Ba2Zn6GaAl (space group C2/m, #12); DFT (r2SCAN); mean atoms-in-molecules (AIM) basin volume for Ba: 29.0 Å³; mean atoms-in-molecules (AIM) basin volume for Zn: 20.9 Å³; mean atoms-in-molecules (AIM) basin volume for Ga: 24.6 Å³; mean atoms-in-molecules (AIM) basin volume for Al: 19.6 Å³
potassium tetrachlorocobaltate (space group P21/m, #11); hybrid DFT (HSE06); magnitude of the largest Co magnetic moment within atomic spheres: 2.58 Bohr magnetons
PdCu6Au (space group P-6m2, #187); DFT (r2SCAN); theoretical band gap E_g: 0.0 eV
Sc2IrPd3Ge4 (space group P-4m2); DFT (r2SCAN); R at λ = 450 nm: 50 %; R at λ = 550 nm: 56 %; R at λ = 633 nm: 57 %; R at λ = 650 nm: 57 %
iron monostannide (space group C2/m, #12); DFT (r2SCAN); elastic tensor component C46: 3.4 GPa
FeRh5Ga6 (space group Immm, #71); DFT (r2SCAN); atomic volume: 13 Å^3/atom
Zn2InGa6 (space group P4/mmm); DFT (r2SCAN); average net Bader charge per Zn atom: -0.08 e; average net Bader charge per In atom: 0.28 e; average net Bader charge per Ga atom: -0.02 e
LaNi2GeP (space group I4mm); DFT (r2SCAN); modulus of rigidity (G): 66.2 GPa; Young modulus: 167 GPa; lateral contraction ratio ν: 0.26; calculated density: 7.32 g/cc; bulk modulus −V(∂P/∂V): 115 GPa; A_U: 0.44
MnNi5Ge (space group P4/mmm, #123); DFT (r2SCAN); atomic volume: 12 Å^3/atom
HfTiCSe (space group P-3m1, #164); DFT (r2SCAN); resistivity–mean free path product along the worst axis: 61.5 ×10⁻¹⁶ Ω m²
Sn4BiSb5 (space group I4/mmm); r²SCAN+rVV10; color coordinate L*: 95; a* coordinate in CIELAB color space: 0.00; CIELAB b*: -1; C*: 1
LuInF6 (space group Fm-3m, #225); DFT (r2SCAN); average electron effective mass: 0.61 m₀